Calculated properties

[r2SCAN+U] CuRh2O6 (P4_2/mnm, No. 136): highest spin moment in any atom-centred sphere = 0.89 μ_B, ΔE (lowest non-altermagnetic order minus lowest altermagnetic order) = -14 meV per magnetic atom